First-principles data

Rb₂Ra₂SO₂ (C2/m) was studied in r²SCANh, where its alloy formation enthalpy from the C2/m parent compounds Rb₂Ra₂O₃ and Rb₂Ra₂S₃ equals -8.386 meV atom⁻¹.

Within r²SCANh, Rb₂Ra₂S₂O (Cm) is found to have an alloy formation enthalpy from the C2/m parent compounds Rb₂Ra₂O₃ and Rb₂Ra₂S₃ of 28.76 meV atom⁻¹.